DFT results

HSE06-D3(BJ)//r2SCAN+rVV10 gives the reaction [C2H5O]* + HfCl4 → Cl* + [C2H5O]HfCl3 at a full inhibitor layer of ethanol (bound by EtOH + OH* → C2H5O* + H2O; 5.6 per nm²), less one molecule per cell, on Cu native-oxide surrogate, Cu2O(100) with 5.6 bridging OH per square nanometer (1.43 nm² cell) (remark: not checked against measurements; other bonds change too) a reaction energy between isolated reactants and isolated products of -0.58 eV.
r2SCAN+rVV10 gives the reaction MoCl5 → MoCl4* + Cl* at a full inhibitor layer of aniline (bound by aniline → C6H6N* + H*; 2.7 per nm²) on bare NiSi(010) surface, indexed in Pnma with b as the shortest axis (1.13 nm² cell) (remark: not checked against measurements; the slab has a lower form) a reaction energy from the separated reactants to the adsorbed products of -2.68 eV.
r2SCAN+rVV10//rev-vdW-DF2 gives decomposition of surface-bound cyclo[C(C(C)(CH))CHCHC(CH2)CHCH] to adsorbed cyclo[C(C(C)2)CHCHC(CH2)CHCH] and adsorbed H over Ru(0001) (remark: not checked against measurements) a surface reaction energy ΔE, each adsorbate in its own cell of -0.15 eV.
RPBE//rev-vdW-DF2 gives the reaction Mo(CH2CHCH2)4* + H* → Mo(CH2CHCH2)3* + CH3CHCH2* on Mo(110) (remark: this method puts whole depositions too far uphill) a surface reaction energy ΔE, each adsorbate in its own cell of -3.00 eV.
optB88-vdW//rev-vdW-DF2 predicts that *SiI3N(C(CH3)(NCH3))(CH3) → *Me-amd + *SiI3 on RuSi(110) (CsCl type, Ru/Si-term.) (Me-amd: N,N'-dimethylacetamidinate) (remark: not checked against measurements; a lower, chelated state may have been missed) has a surface reaction energy ΔE, each adsorbate in its own cell of -1.87 eV.
rev-vdW-DF2 on r2SCAN+rVV10 geometries gives the reaction Zr-O + H2 → Zr-H + H-O of one molecule with one Zr-O bond in amorphous ZrO2 (at one 2.12 Å bond picked as typical, with the attacked Zr bonded to 7 O, and the leaving O to 3 Zr at angles of 107° and 108° to the bond) (remark: the same calculation in r2SCAN+rVV10 missed its lab check on reaction energies; a learned potential made the glass; other bonds change too; the search is unsure in glasses with a metal; the attacked bond doesn't fully break) an energy of reaction from the separated gas molecule and glass, negative when energetically favored of 1.58 eV.
optB88-vdW//rev-vdW-DF2 predicts that the surface reaction CNH_ads → NH_ads + C_ads over Ni(111) (remark: not checked against measurements) has a surface reaction energy ΔE, each adsorbate in its own cell of 0.19 eV.
optB88-vdW//r2SCAN+rVV10 predicts that the reaction OH* + phenol → OPh* + H2O on amorphous Al2O3 with 7.2 OH per 100 Å² of surface (1.11 nm² cell) (remark: not checked against measurements; one patch of a glass that a learned potential made; the slab has a lower form) has a reaction energy from the separated reactants to the adsorbed products of -0.80 eV.
rev-vdW-DF2 on r2SCAN+rVV10 geometries predicts that the reaction Si-O + CH3OH → Si-OCH3 + H-O of one molecule with one Si-O bond in SiO2 in non-crystalline form (at one 1.61 Å bond picked as typical, with the attacked Si bonded to 4 O, and the leaving O to 2 Si at an angle of 158° to the bond) (remark: the same calculation in r2SCAN+rVV10 missed its lab check on reaction energies; a learned potential made the glass) has an energy of reaction from the separated gas molecule and glass, negative when energetically favored of 0.49 eV.
r2SCAN+rVV10 predicts that the reaction HfCp(NMe2)3 → C11H22HfN3* + H* (by C-H scission; HfCp(NMe2)3 = (cyclopentadienyl)tris(dimethylamido)hafnium) at a full inhibitor layer of acetic acid (bound by AcOH → C2H3O2* + ½ H2; 6.7 per nm²) on bare Cu(111) (1.48 nm² cell) (remark: not checked against measurements; a product has no bond to the surface, and might desorb; the inhibitors move aside, over an unknown barrier) has a reaction energy from the separated reactants to the adsorbed products of 0.78 eV.
rev-vdW-DF2 gives the reaction Ir(CH2CCH2)(CO)3* → Ir(CO)3* + CH2CCH2* on Ir(111) (remark: this method puts whole depositions too far uphill) a surface reaction energy ΔE, each adsorbate in its own cell of -0.20 eV.
RPBE//rev-vdW-DF2 predicts that the reaction CH3CH(CH3)NC(CH3)O* → CH3CH(CH2)NC(CH3)O* + H* on Co(0001) (remark: not checked against measurements) has a surface reaction energy ΔE, each adsorbate in its own cell of 0.31 eV.
RPBE//rev-vdW-DF2 predicts that the reaction CoI2* → CoI* + I* on Al/Co-terminated CoAl(110) (remark: this method puts whole depositions too far uphill; the program warned about an electronic state) has a surface reaction energy ΔE, each adsorbate in its own cell of -0.21 eV.
RPBE//rev-vdW-DF2 predicts that the reaction Hf(N(CH3)2)2(NH)* → Hf(N(CH3)2)(NH)* + N(CH3)2* on Hf/N-terminated HfN(100) (remark: this method puts whole depositions too far uphill; the program warned about an electronic state) has a surface reaction energy ΔE, each adsorbate in its own cell of 0.12 eV.
r2SCAN+rVV10 predicts that the reaction Mo(C6H6)* + H2 → MoH(C6H6)* + H* (with that H on an atom that held the fragment, with further changes of bonds) on amorphous Si3N4 with 4.3 NH2 and 4.3 NH per nm², carrying the product of Mo(C6H6)2 → Mo(C6H6)* + C6H6 (1.16 nm² cell) (remark: not checked against measurements; its edge-sharing tetrahedra may be unusually reactive; one patch of a glass that a learned potential made; other bonds change too; the precursor's own reaction is doubtful; the slab has a lower form) has a reaction energy from the separated reactants to the adsorbed products of -0.07 eV.
r2SCAN+rVV10//rev-vdW-DF2 gives breakdown of Ti(NH)I4 already adsorbed on N/Ti-terminated TiN(100) into TiI4* and NH* (remark: this method puts whole depositions too far uphill; an adsorbed state has a lower form, perhaps behind a barrier) a surface reaction energy ΔE, each adsorbate in its own cell of 2.13 eV.